First-principles data

Within r2SCAN+rVV10, barium lead indium oxide (Ba2PbInO6) (space group #12) is found to have a mean atomic volume of 15 A^3/atom.

rubidium indium phosphide (RbInP) (space group #12) was studied in r2SCAN+rVV10, where its mean atomic volume equals 28 A^3/atom.

cobalt phosphide (Co17P8) (space group #225) was studied in r2SCAN meta-GGA, where its mean atomic volume equals 11 A^3/atom.

Within vdW-DF-cx, AcBr2F (space group #160) is found to have a mean atomic volume of 29 A^3/atom.

hafnium tantalum mercury carbide (HfTaHgC) (space group #160) was studied in DFT (PBEsol), where its mean atomic volume equals 16 A^3/atom.

Li3Nb3MoRu4Ge4 (space group Cm) was studied in HSE06 hybrid DFT, where its mean atomic volume equals 14 A^3/atom.

B2Hf2N (space group #187) was studied in r2SCAN meta-GGA, where its mean atomic volume equals 11 A^3/atom.

SSe2Sn3 (space group #62) was studied in r2SCAN+rVV10, where its mean atomic volume equals 26 A^3/atom.